{"compound": "P segregant at the O-terminated Cu(111)/SiO2(0001) coincidence interface (SiO2 as α-quartz)", "system": "one solute atom per 0.66 nm², with SiO2 strained 2.8% and 2.8% to fit a 4:1 surface-cell match at 0° rotation", "method": "r²SCAN", "remark": "this method missed its lab check; an idealized interface, with no sites tried inside the SiO2; the conductor would break within itself first; the bare oxygen-rich face may have a lower form", "Rice-Wang change in the work of separation per solute atom (negative if embrittling) (solute on the Cu fracture surface) [eV]": -0.61, "change in the work of separation per area (solute on the Cu fracture surface) [J/m²]": -0.15}
{"compound": "silicon-I", "system": "(Zn_Si–Fe_i) defect complex, charge 0, spin 2, about Cs symmetry, nucleus: Si with 3 Si at 2.35 to 2.39 Å, 1 Zn at 2.47 Å and 1 Fe at 2.56 Å, 2.56 Å from the atom with the most spin, mean of 2 alike", "method": "PBEsol on HSE06 geometries", "remark": "the isotropic part lacks core polarization", "isotropic ²⁹Si hyperfine coupling a [MHz]": -11.6, "axial ²⁹Si hyperfine coupling b (A∥ = a + 2b) [MHz]": -4.06}
{"compound": "near-interfacial V_O in an amorphous Al2O3/InGaZnO4 bilayer, both layers amorphous", "system": "distance to interface 1 = 4.3 Å, in a-Al2O3, Al coordination number 4, E_F − E_VBM(a-InGaZnO4) = 0, μ from the O2 molecule", "method": "HISS", "remark": "one site in one model; not checked against measurements", "formation energy (charge +1) [eV]": 2.61, "formation energy (charge 0) [eV]": 7.37}
{"compound": "clean (110) surface of tungsten", "system": "tetrakis(dimethylamido)molybdenum adsorbed on a full inhibitor layer of (dimethylamino)trimethylsilane (bound by SiMe3(NMe2) → SiC5H14N* + ½ H2; 2.0 per nm²), A = 1.48 nm² per cell", "method": "r2SCAN+rVV10", "remark": "not checked against measurements", "molecular adsorption energy (negative if bound) [eV]": -0.59}
{"compound": "pristine Ru(0001) slab", "system": "band of the C-C stretch of CH3 bonded to C (mixed with the rock of CH3 bonded to C; skeletal bend at S bonded to C and three Ru; one mode per cell) at the reacting site after the step EtSH → SEt* + H* (EtSH dissociates at a bond to H), in-plane cell area of 1.0 nm²", "method": "rev-vdW-DF2", "remark": "the product may have lower forms", "mean length of the stretching bonds [Å]": 1.516}
{"compound": "reaction Ni(dmap)2* → Ni(CH3N(CH3)CHCH(CH3)O)(dmap)* + H* on Ni/Si-terminated NiSi(111)", "system": "dmap: 1-dimethylamino-2-propoxide", "method": "optB88-vdW//rev-vdW-DF2", "remark": "this method puts whole depositions too far uphill", "reaction energy (each species adsorbed separately) [eV]": -1.74}
{"compound": "elementary step CH2CH(C)O* + * → CHCH(C)O* + H* on Rh(211)", "method": "RPBE//rev-vdW-DF2", "activation barrier from the adsorbed reactant [eV]": 1.10}
{"compound": "adsorbed NH2 on the (111) surface of copper", "system": "in-plane cell area 0.9 nm²", "method": "optB88-vdW//rev-vdW-DF2", "remark": "lies above a mixture of thinner and denser layers in rev-vdW-DF2", "mean formation energy per adsorbate (10.0 per nm², against NH3(g) and H2(g)) [eV]": 0.22}
{"compound": "Al (aluminum)", "space_group": "Fm-3m", "system": "pair of substitutional Ti and P atoms on the Al sublattice, supercell of 108 sites, pair distance 4.18 Å, ideal sites 3.99 Å apart, 4 shared host neighbours", "method": "r²SCAN", "remark": "this method missed its lab check on indium's pairs in Cu and Ag", "binding energy (positive if they attract) [eV]": 0.130}
{"compound": "AlN (wurtzite), Sc content 33.3% of cation sites", "system": "(0001) film with ε_xx = ε_yy = -3% in the film plane, one Al32Sc16N48 SQS supercell, all dipoles reversed together via the layered hexagonal structure", "method": "PBEsol", "remark": "the same calculation in r2SCAN+rVV10 missed its lab check; real films switch at far lower fields", "intrinsic coercive field from the path's steepest slope (forward) [MV/cm]": 33.1, "intrinsic coercive field from the path's steepest slope (backward) [MV/cm]": 33.2}
{"compound": "the reaction NH* + O* → OH* + N* on Si-terminated CoSi2(111) precovered with 5.4 SiCl per nm²", "system": "1.12 nm² cell", "method": "RPBE//rev-vdW-DF2", "remark": "a lower minimum lies just before the saddle; only an estimate, as no saddle converged; the top lies below the separated reactants or products", "activation barrier from the separately adsorbed reactants [eV]": 0.38}
{"compound": "the gas-phase reaction GeMe3(StBu) → GeMe3 + StBu", "method": "r2SCAN-D4//PBE0-D3(BJ)", "remark": "not checked against measurements", "bond dissociation enthalpy at 298 K [kJ/mol]": 314.4}
{"compound": "gaseous InO(OH)", "system": "name: hydroxooxoindium", "method": "ωB97M-V//ωB97X-D3(BJ)", "remark": "not checked against measurements; spin-contaminated", "anion vertical detachment energy [eV]": 2.74}
{"compound": "vacancy-compensated Ni-doped Pca2₁ ZrO2, Ni on 9.38% of cation sites and vacancies on 4.69% of O sites", "system": "stress-free, Zr29Ni3O61 SQS supercell, one configuration", "method": "r²SCAN", "remark": "not checked against measurements", "lattice constant a [Å]": 5.232, "lattice constant b [Å]": 5.084, "lattice constant c [Å]": 5.097}
{"compound": "the aqueous cleavage of the Si-O bond of SiH(OH)2-OSiH3 (a cluster model of hydrogen silsesquioxane) by H3PO4", "system": "3 further explicit waters, etchant at 1 mol/L, associative path", "method": "r2SCAN-D4/SMD//B3LYP-D4", "remark": "this method missed its lab check", "Gibbs energy of the reactant complex relative to the separated reactants (25 °C) [kJ/mol]": 10.4, "Gibbs energy of the first transition state relative to the separated reactants (Si-O forms, 25 °C) [kJ/mol]": 47.9, "Gibbs energy of the first intermediate relative to the separated reactants (adduct, 25 °C) [kJ/mol]": 38.8, "Gibbs energy of the second transition state relative to the separated reactants (H transfer, 25 °C) [kJ/mol]": 57.5, "Gibbs energy of the second intermediate relative to the separated reactants (adduct, 25 °C) [kJ/mol]": 62.6, "Gibbs energy of the third transition state relative to the separated reactants (Si-O breaks, 25 °C) [kJ/mol]": 66.6}
{"compound": "polar orthorhombic (Pca21) Hf0.5Zr0.5O2 with Lu on 6.25% of the cation sites and compensating vacancies on 1.56% of the O sites", "system": "(111) film at +2% biaxial strain, one quasi-random Hf15Zr15Lu2O63 cell, single domain, axis 1 the long one and 3 along the polarization as counted from fluorite", "method": "r2SCAN+rVV10", "remark": "not checked against measurements", "elastic constant C11 [GPa]": 311, "elastic constant C22 [GPa]": 373, "elastic constant C33 [GPa]": 374, "elastic constant C23 [GPa]": 115, "elastic constant C13 [GPa]": 86, "elastic constant C12 [GPa]": 114}
{"compound": "gas-phase reaction Si3H8 + H2O → SiH2(SiH3)(OH) + SiH4", "method": "ωB97M-V//PBE0-D3(BJ)", "remark": "not checked against measurements; the barrier from the reactants' complex may be much higher", "activation enthalpy at 298 K (one step, from separated reactants) [kJ/mol]": 156.8, "Gibbs energy of activation at 298 K and 1 bar (one step, from separated reactants) [kJ/mol]": 200, "Gibbs energy of activation at 500 K and 1 bar (one step, from separated reactants) [kJ/mol]": 229, "Gibbs energy of activation at 700 K and 1 bar (one step, from separated reactants) [kJ/mol]": 257}
{"compound": "GaAs (gallium(III) arsenide)", "space_group": "F-43m", "system": "Zr_Ga at the (111) intrinsic stacking fault, q = +1", "method": "r2SCAN (VASP)", "remark": "not checked against measurements; uncertain by about 0.005 eV from the potential step across the fault", "segregation energy (on the site nearest the fault plane, negative if bound, from the side of the polar fault on which the guest's energy is lower) [eV]": -0.171}
{"compound": "H interstitial near the amorphous HfO2/amorphous InGa3Zn2O8 interface", "system": "6.0 Å inside a-HfO2 from interface 2, coordinated by 1 O (q = +1) or 2 Hf (q = -1), E_F = E_V of a-InGa3Zn2O8, H2 molecule reference", "method": "HISS", "remark": "one site in one model; not converged with the cell's size; not checked against measurements", "formation energy (charge +1) [eV]": -3.95}
{"compound": "a-SiO2 slab with 4.1 surface OH per nm²", "system": "reaction Mo(CO)6 → Mo(CO)5* + CO at a full inhibitor layer of butylphosphonic acid (bound by BuPO3H2 + OH* → PC4H10O3* + H2O; 3.4 per nm²), A = 1.45 nm² per cell", "method": "HSE06-D3(BJ)//r2SCAN+rVV10", "remark": "not checked against measurements; from a constrained structure, not a true saddle; one patch of a glass that a learned potential made; the slab has a lower form", "transition-state energy (relative to the separated reactants) [eV]": 1.77, "activation barrier (from the adsorbed state) [eV]": 2.59, "shift of the transition-state energy by the inhibitor (inhibited less uninhibited surface, each at its best site) [eV]": 1.52}
{"compound": "reaction of the F⁻ anion with Si(OH)F2–OSiH3 (model compound for SiO2) that cleaves the Si–O linkage in water", "system": "3 extra explicit H2O, [etchant] = 1 M, associative pathway", "method": "ωB97M-V/SMD//B3LYP-D4", "remark": "this method missed its lab check; no saddle was found, so a constrained structure stands in for it", "Gibbs energy of the first transition state relative to the separated reactants (Si-F forms, 25 °C) [kJ/mol]": 31.3}
{"compound": "CuAu-I ordered GaInAs2", "system": "As_i defect, ordered model with indium and gallium on alternate (001) planes (actual alloy mostly disordered), defect charge +1", "method": "r²SCAN", "Bader charge of Ga (one atom 1.1 Å from the defect's centre) [e]": 0.58, "Bader charge of As (one atom 1.2 Å from the defect's centre) [e]": -0.20, "Bader charge of As (one atom 2.8 Å from the defect's centre, the lower in value of 2 sorts there) [e]": -0.68, "Bader charge of As (one atom 2.8 Å from the defect's centre, the higher in value of 2 sorts there) [e]": -0.52, "Bader charge of As (one atom 2.9 Å from the defect's centre) [e]": -0.53, "Bader charge of As (one atom 3.1 Å from the defect's centre) [e]": -0.67}
{"compound": "vacancy-compensated Be-doped Pca2₁ HfO2, Be on 6.25% of cation sites and vacancies on 3.12% of O sites", "system": "zero stress, single Hf30Be2O62 SQS, single domain, axis 1 ∥ long axis, axis 3 ∥ P (fluorite reference)", "method": "HSE06", "remark": "not checked against measurements", "piezoelectric constant d33 [pm/V]": -1.3, "piezoelectric constant d31 [pm/V]": -4.5, "piezoelectric constant d32 [pm/V]": -1.4, "piezoelectric constant d15 [pm/V]": -1.6, "piezoelectric constant d24 [pm/V]": 8.2, "piezoelectric constant d33,f of a clamped film (along c) [pm/V]": -2.86}
{"compound": "platinum-electrode stack, Pt(111)/a-Al2O3/Pt(111), with one oxygen vacancy", "system": "site in the amorphous Al2O3 film with 3 Al bonds, 9.0 Å from the electrode's outermost plane at interface 2, 9.9×10¹³ cm⁻²", "method": "LAK", "remark": "one site in one model; run without spin", "number of Bader electrons that the electrode gains from the defect": 1.40}
{"compound": "wurtzite aluminum nitride", "space_group": "P63mc", "system": "N_Al defect, spin state with total moment 2 μB for defect charge -2 and 1 μB for defect charge -3, metastable form of the defect at charge -3", "method": "HISS", "mass-weighted displacement ΔQ between the charge states (-2/-3) [amu^½ Å]": 2.68, "largest displacement of an atom between the charge states (-2/-3) [Å]": 0.54}
{"compound": "SiC (polytype 4H, P63mc) with 3.8×10²⁰ cm⁻³ of P impurities at 0.781% occupancy of the Si sublattice", "system": "neutral dopants periodically arranged on quasi-cubic sites (4 C neighbors, symmetry 3m), undoped lattice constants from r2SCAN, SOC omitted", "method": "TASK on r2SCAN geometries", "remark": "not checked against measurements", "theoretical band gap of the undoped host [eV]": 2.955}
{"compound": "random wurtzite Ga0.75In0.25N alloy", "method": "r²SCAN", "lattice constant a [Å]": 3.273, "lattice constant c [Å]": 5.317, "mean Ga-N bond length [Å]": 1.962, "mean In-N bond length [Å]": 2.130}
{"compound": "splitting of chemisorbed TiHF3 into adsorbed TiF3 and a hydrogen adatom on Al-terminated Al3Ti(110)", "method": "harmonic transition-state theory on rev-vdW-DF2", "remark": "this method missed its lab check on barriers", "log10 of the forward rate constant in s⁻¹ (200 °C)": 5.0, "log10 of the forward rate constant in s⁻¹ (300 °C)": 6.5, "log10 of the forward rate constant in s⁻¹ (400 °C)": 7.6, "log10 of the backward rate constant in s⁻¹ (300 °C, per site at unit coverages)": 10.5}
{"compound": "β-silicon nitride", "space_group": "P63/m", "system": "Fe_Si defect, charge +1, spin 5/2, about Cs symmetry, nucleus: Si with 4 N at 1.72 to 1.74 Å, 3.1 Å from the atom with the most spin, mean of 2 alike", "method": "r2SCAN on HSE06 geometries", "remark": "a state with opposed spins is lower; not HSE06's ground state; the isotropic part lacks core polarization", "isotropic ²⁹Si hyperfine coupling a [MHz]": -3.80, "axial ²⁹Si hyperfine coupling b (A∥ = a + 2b) [MHz]": -0.56}
{"compound": "single Ta_Si defect 4.4 Å beneath the Si-terminated (111) surface of C54-TiSi2", "system": "indexed with a < b < c", "method": "rev-vdW-DF2", "remark": "this method missed its lab check on pure metals; the clean surface is partly reconstructed", "substitution energy (Ta taken from solid Ta, Si returned to solid Si) [eV]": 1.53}
{"compound": "Bi_S point defect in suspended monolayer 1T-HfS2", "method": "r2SCAN+rVV10", "remark": "such values missed their lab check", "transition level above valence band (+2/+1) [eV]": 0.35, "transition level below conduction band (+2/+1) [eV]": 1.28, "transition level relative to the vacuum level (+2/+1) [eV]": -6.36, "transition level above valence band (+1/0) [eV]": 1.06, "transition level below conduction band (+1/0) [eV]": 0.57, "transition level relative to the vacuum level (+1/0) [eV]": -5.65}
{"compound": "wurtzite Al0.75Sc0.25N alloyed with Be at 2.08% of the metal sites and O at 2.08% of the non-metal sites", "system": "stress-free, Al35Sc12BeN47O SQS supercell, one configuration", "method": "LDA", "remark": "the same calculation in r2SCAN+rVV10 missed its lab check", "optical permittivity perpendicular to c": 5.10, "optical permittivity along c": 5.38}